Simulation summary

formula  symmetry  system  theory  remark  result
addition channel of the gas-phase RuO4 + NH3 reaction leading to RuO2(NH2O)(OH)  -  -  r²SCAN-D4//ωB97X-D3(BJ)  not checked against measurements  Δ_rH(298 K) 36.2 kJ/mol
a-In–Ga–Zn–O with cation ratio In:Ga:Zn = 10:1:1  -  O atom (neighbours Ga at 1.85 Å (which has 4 O), In at 2.04 Å (5 O), In at 2.22 Å (5 O); 2.87 Å from the defect) at an O vacancy (charge +2; the missing O was bonded to 3 In; nearest metals In at 2.3 Å, In at 2.5 Å, In at 3.0 Å, In at 3.2 Å and In at 3.5 Å), broadened by 1 eV, energy scale aligned to the experimental peak of ZnO  r²SCAN with a full core hole  such values missed their lab check; a learned potential made the glass  onset energy of the oxygen K-edge NEXAFS spectrum at the 0.25 Mb level 531.33 eV; centre of gravity of the oxygen K-edge X-ray absorption spectrum over 528–548 eV 538.35 eV; O K-edge NEXAFS peak position (1st of 3) 532.8 eV; energy of the 2nd of 3 peaks in the O K-edge XANES 534.2 eV; O K-edge photoabsorption peak location (no. 3 of 3) 538.1 eV
surface reaction BHCl2_ads → BHCl_ads + Cl_ads on single-crystal Ni(111)  -  -  harmonic transition-state theory on RPBE//rev-vdW-DF2  -  log10 of the rate constant of the forward reaction in s⁻¹ at 200 °C 11.5; log10 of the rate constant of the forward reaction in s⁻¹ at 300 °C 11.7; log10 of the rate constant of the forward reaction in s⁻¹ at 400 °C 11.9; log₁₀(k_−1/s⁻¹), reverse step, per site with θ = 1 for each reacting adsorbate, T = 300 °C 5.1; log10 of the fraction of gas-phase collisions with the surface that lead to reaction at 300 °C -1.6
the gas-phase dissociative ionization e⁻ + MoCpCl(CO) → MoCp(CO)⁺ + Cl + 2 e⁻  -  -  PBE0-D3(BJ)//ωB97X-D3(BJ)  not checked against measurements  thermodynamic energy threshold E_thr at 0 K 10.90 eV
polar orthorhombic (Pca21) ZrO2 with Al on 9.38% of the cation sites and V on 9.38% of the cation sites  -  0 GPa, Zr26Al3V3O64 quasirandom supercell, single configuration, single domain, 1-axis on the long axis, 3-axis on the polarization vector as defined from cubic fluorite  r²SCAN+rVV10  not checked against measurements; the polar phase is strongly distorted; uncertain, as one strain is very soft; functionals disagree widely  d33 2.2 pm/V
β-MoSi2  P6222  interstitial Ni  DD-RSH-CAM  a lower state may be missing; this method missed its lab check  only thermodynamically stable charge state 0.00 e
corundum (Al2O3)  -  C_Al defect, charge 0, spin 1/2, about C3 symmetry, nucleus: Al with 6 O at 1.83 to 1.97 Å, 2.95 Å from the atom with the most spin, mean of 3 alike  DD-PBE0 on HSE06 geometries  the isotropic part lacks core polarization  isotropic hyperfine parameter a for ²⁷Al 5.61 MHz; axial hyperfine coupling constant b of ²⁷Al with A∥ = a + 2b 0.96 MHz
one Xe atom + pristine monolayer graphene (free-standing)  -  -  rev-vdW-DF2 on r²SCAN+rVV10 geometries  r2SCAN+rVV10 missed its lab check on the few such cases measured  physisorption energy (negative if bound) -0.152 eV
gaseous As(SH)2  -  name: bis(sulfanyl)arsenic  B2GP-PLYP-D3(BJ)//ωB97X-D3(BJ)  not checked against measurements  vertical ionization potential 7.47 eV; adiabatic ionization energy (AIE) 7.37 eV; vertical electron affinity (VEA) 0.94 eV; electron affinity (adiabatic) 1.70 eV; vertical detachment energy of the anion 1.98 eV
gaseous tin tetrabromide (SnBr4)  -  Br atom (bonded to Sn; one of 4 alike), free gas-phase molecule  HSE06 ΔSCF on r²SCAN+rVV10 geometries  -  Br 3d5/2 BE (vs. E_vac, one-point calibration to experiment) 76.26 eV; Br 3d5/2 BE shift (reference: Br attached to H in HBr vapor) -1.10 eV
O vacancy in a Ti3AlC(001)/monoclinic HfO2(001)/Ti3AlC(001) stack  -  in m-HfO2, 4.9 Å from the outermost atomic plane of the electrode at interface 1, coordinated by 3 Hf, 7.5×10¹³ cm⁻²  HSE06  one site in one model; includes a false magnetism of the electrode  defect charge q for the Fermi level at that of the electrode 0.00 e; Bader electron transfer from the defect to the electrode 0.00; d_min(Hf–Hf) across the vacancy 3.23 angstrom
bare Mo(110) substrate  -  ordered monolayer of the phosphonic acid C11H23O3P (R-PO(OH)2 → RPO3H* + ½ H2, R = undec-10-enyl), grafting density 3.58 molecules/nm², 1 per simulation cell  BEEF-vdW on rev-vdW-DF2 geometries  this kind of calculation missed its lab check; such changes were mostly too negative  overlayer-induced change in work function ΔW -1.47 eV
TiF/Al3Ti(110) (Al-terminated)  -  -  RPBE//rev-vdW-DF2  the same calculation in rev-vdW-DF2 missed its lab check  energy of formation from Ti(s), HF(g) and H2(g) -1.61 eV
MgO  Fm-3m  primary Mg recoil, PKA bonded to 6 O, 184-atom supercell, T = 0 K, recoil about 3° off [100] and 3° from the direction to a bonded neighbor, impact parameter 0.1 Å with the O atom 2.1 Å ahead  r²SCAN molecular dynamics  this method missed its lab check in oxides  TDE for any surviving defect 112.0 eV; TDE for Frenkel pair production (PKA or any other atom) 112.0 eV
gaseous CH3F  -  name: fluoromethane  ωB97M-V//ωB97X-D3(BJ)  -  F 2p character of the vertically ionized orbital 55 %; H 1s character of the vertically ionized orbital 23 %; C 2p character of the vertically ionized orbital 19 %; rms radius of the hole orbital for vertical ionization 1.3 angstrom
aqueous conversion of [Cu(C3H2O4)(H2O)3] (square pyramidal, doublet, ligand bound by 2 carboxyl O) to [Cu(C3H2O4)(H2O)4] (octahedral, doublet, ligand bound by 2 carboxyl O)  -  balanced by liquid water; ligand, in any protonation state: malonate  PBE0-D3(BJ)/SMD//B3LYP-D4 with no outer waters  not checked against measurements  ΔG° at 25 °C 5.9 kJ/mol